DFT results

At the DFT-r2SCAN level, Sc4Ru2CuZn (R-3m) shows a second-order elastic constant C11 of 183 GPa, a second-order elastic constant C12 of 93.0 GPa, a second-order elastic constant C13 of 88.1 GPa, a second-order elastic constant C33 of 188 GPa, a second-order elastic constant C44 of 41.2 GPa and a second-order elastic constant C14 of -6.3 GPa.

At the DFT-r2SCAN level, La₈CuSn₂ (C2/m, monoclinic) shows a second-order elastic constant C46 of 1.1 GPa.

At the r²SCAN+U level, CoAlF6 (P-1) shows a second-order elastic constant C45 of -6.4 GPa, a second-order elastic constant C46 of -4.6 GPa and a second-order elastic constant C56 of -30.0 GPa.

According to DFT-r2SCAN, CaMn₃N₃ (P2₁/m, monoclinic) has a second-order elastic constant C44 of 84.2 GPa, a second-order elastic constant C55 of 82.9 GPa, a second-order elastic constant C66 of 73.4 GPa, a second-order elastic constant C15 of -18.6 GPa, a second-order elastic constant C25 of 4.1 GPa and a second-order elastic constant C35 of 12.2 GPa.

At the DFT-r2SCAN level, Sr2Pt4As2P (I-4m2) shows a second-order elastic constant C11 of 177 GPa, a second-order elastic constant C12 of 73.6 GPa, a second-order elastic constant C13 of 87.2 GPa, a second-order elastic constant C33 of 209 GPa, a second-order elastic constant C44 of 38.7 GPa and a second-order elastic constant C66 of 3.8 GPa.

According to DFT-r2SCAN, Y2AgAu4Al3 (P-4m2) (remark: elastically unstable) has a second-order elastic constant C11 of 105 GPa, a second-order elastic constant C12 of 110 GPa, a second-order elastic constant C13 of 103 GPa, a second-order elastic constant C33 of 137 GPa, a second-order elastic constant C44 of 24.4 GPa and a second-order elastic constant C66 of 28.9 GPa.

According to DFT-r2SCAN, Ca₅Ge₂Bi (I4/mcm, tetragonal) has a second-order elastic constant C11 of 88.3 GPa, a second-order elastic constant C12 of 20.9 GPa, a second-order elastic constant C13 of 22.5 GPa, a second-order elastic constant C33 of 63.2 GPa, a second-order elastic constant C44 of 34.3 GPa and a second-order elastic constant C66 of 37.4 GPa.

According to DFT-r2SCAN, NiZr2S4 (Cm) has a second-order elastic constant C46 of -17.1 GPa.

According to DFT-r2SCAN, Pd₃ZnB (Cc, monoclinic) has a second-order elastic constant C46 of -26.9 GPa.

According to DFT-r2SCAN, GaPO₃Se (P1, triclinic) has a second-order elastic constant C44 of 18.4 GPa, a second-order elastic constant C55 of 26.7 GPa, a second-order elastic constant C66 of 21.9 GPa, a second-order elastic constant C14 of 12.6 GPa, a second-order elastic constant C15 of -2.5 GPa and a second-order elastic constant C16 of -2.6 GPa.

According to r²SCAN+rVV10, MgPtF₆ (C2/m, monoclinic) has a second-order elastic constant C44 of 12.1 GPa, a second-order elastic constant C55 of 88.5 GPa, a second-order elastic constant C66 of 11.7 GPa, a second-order elastic constant C15 of -36.6 GPa, a second-order elastic constant C25 of 7.2 GPa and a second-order elastic constant C35 of -8.5 GPa.

At the r²SCAN+U level, thallium cobalt trichloride (TlCoCl₃) (Pbca, orthorhombic) shows a second-order elastic constant C11 of 44.8 GPa, a second-order elastic constant C12 of 13.5 GPa, a second-order elastic constant C13 of 8.7 GPa, a second-order elastic constant C22 of 38.3 GPa, a second-order elastic constant C23 of 16.3 GPa and a second-order elastic constant C33 of 37.2 GPa.